First-principles data

Calculations on monolayer PtSe2 on a polar monolayer of CuGaP2Se6 (√3×√3 on 1×1 cells, rotated by 30°, the polar layer strained to fit, the polar layer's dipole away from PtSe2, which lies on its side without the Cu) with rev-vdW-DF2 (remark: not checked against measurements) yield a valence band maximum of PtSe2 relative to the vacuum level below the polar layer of -5.330 eV, an energy of the PtSe2 conduction band minimum minus that of the polar layer of 0.761 eV and a conduction band minimum of PtSe2 relative to the vacuum level below the polar layer of -4.086 eV.